Calculated properties

* hydroxylated bixbyite In2O3(111), with 3.4 bridging OH per nm², In atom (in C2H6InO3; bonded to 2 C, and to 2 O of the surface) of the adsorbed product of the step O-InMe2* + O3 → O-InMe(CH2-OOOH)* (earlier: InMe3 binds at O-H and loses Me as CH4), coverage 0.56 per nm²: r2SCAN ΔSCF on r2SCAN+rVV10 geometries (remark: its lab check passed, but had no case like this; its calibration, in a metal, may not carry over; the product may have lower forms) BE(In 3d5/2) relative to E<sub>vac</sub> of the surface prior to adsorption (single-line experimental calibration) 449.23 eV